First-principles data

Tl2ZnPdF6 (P4/mmm, no. 123); r2SCAN; Tl 6s orbital occupancy per atom 1.9; VBM-referenced center of mass of the occupied Tl 6s partial DOS -2.70 eV; Tl 6p orbital occupancy per atom 0.4; VBM-referenced center of mass of the occupied Tl 6p partial DOS -4.07 eV; Zn 3d orbital occupancy per atom 10; VBM-referenced center of mass of the occupied Zn 3d partial DOS -4.65 eV
Sr2N (R-3m, no. 166); r2SCAN+rVV10; mean Bader charge on strontium atoms 1.00 e; mean Bader charge on nitrogen atoms -2.01 e
ScFe4B (P6/mmm, no. 191); r2SCAN; d(log moment)/d(log volume) 0.79; bulk modulus B 161 GPa
DyMo6Se8 (R-3); r2SCAN; L* 72; CIE 1976 a* coordinate 1; b* (CIELAB color) 2; CIELAB chroma 2
La6PtO12 (R-3, no. 148); r2SCAN; effective mass of electrons in the (001) plane 6.0 m0; electron effective mass along [001] 4.5 m0
CoTe2I (C2/m, no. 12); r2SCAN+rVV10; shortest Co–Te bond length 2.49 Å; shortest Co–I bond length 2.56 Å
LaHfGe (I4/mmm); r2SCAN; Im ε_inter at ħω = 3 eV 13; Im ε_inter at ħω = 5 eV 9.4
half-Heusler LiMgBi; r2SCAN+SOC; Δ_SO 2.07 eV; spin-orbit-induced spin splitting in the valence band 0.00 meV; SOC-induced conduction-band spin splitting 0.00 meV
ZrPtAuZn (F-43m); r2SCAN; computed E_gap with SO coupling 0.00 eV
Sc4C2TeSe (P-6m2); r2SCAN; spectral reflectance R(λ) at 450 nm 32 %; spectral reflectance R(λ) at 550 nm 43 %; spectral reflectance R(λ) at 633 nm 37 %; spectral reflectance R(λ) at 650 nm 36 %
ordered Ta0.5Nb0.5O2 (I4_1md, no. 109); r2SCAN; electron effective mass m_n* (density of states) 6.8 m0; effective conduction band density of states (300 K) 4.5e+20 cm⁻³; energy difference between the first and second conduction bands 0.00 eV; effective mass of holes 1.6 m0; valence band DOS mass 5.4 m0; valence-band effective DOS at 300 K 3.1e+20 cm⁻³
ordered K0.5Na0.5FeBr3 (C2/c, no. 15); r2SCAN+U+rVV10; magnetic moment 0.00 μB per atom